When Fe on Si's site in 3C-SiC [F-43m] (3C polytype, charge -1, spin 5/2, about Td symmetry, nucleus: Fe with 4 C at 2.00 to 2.01 Å, part of the defect and with the most spin) is calculated with DD-PBE0 on HSE06 geometries (remark: transition-metal guests' couplings missed their lab check; the orbital term is left out, and may be large), the isotropic ⁵⁷Fe hyperfine coupling a is -9.61 MHz and the axial ⁵⁷Fe hyperfine coupling b (A∥ = a + 2b) is 0.00 MHz.
When Ga-site Fe next to Ga-site Sn (FeGa–SnGa) in wurtzite gallium mononitride [P63mc, no. 186] (charge 0, spin 2, about Cs symmetry, nucleus: Fe with 4 N at 2.00 to 2.10 Å, part of the defect and with the most spin) is calculated with r²SCAN on HSE06 geometries (remark: transition-metal guests' couplings missed their lab check; the orbital term is left out, and may be large), the isotropic ⁵⁷Fe hyperfine coupling a is -9.42 MHz and the axial ⁵⁷Fe hyperfine coupling b (A∥ = a + 2b) is 4.75 MHz.
We ran r²SCAN on HSE06 geometries on Ti-site Fe (FeTi) in rutile titanium(IV) oxide (charge -1, spin 5/2, about D2h symmetry, nucleus: Fe with 6 O at 2.00 to 2.02 Å, part of the defect and with the most spin) (remark: transition-metal guests' couplings missed their lab check; the orbital term is left out, and may be large) and found that its isotropic ⁵⁷Fe hyperfine coupling a is -16.5 MHz and its axial ⁵⁷Fe hyperfine coupling b (A∥ = a + 2b) is -0.08 MHz.
When Ga-site Fe next to Ga-site Zr (FeGa–ZrGa) in beta-gallium sesquioxide (charge +1, spin 5/2, on the Ga site with 6 O at a mean 2.00 Å and the Ga site with 6 O at a mean 2.00 Å, about C1 symmetry, nucleus: Fe with 6 O at 1.92 to 2.18 Å, part of the defect and with the most spin) is calculated with PBEsol on HSE06 geometries (remark: transition-metal guests' couplings missed their lab check; the orbital term is left out, and may be large), the isotropic ⁵⁷Fe hyperfine coupling a is -16.5 MHz and the axial ⁵⁷Fe hyperfine coupling b (A∥ = a + 2b) is 0.17 MHz.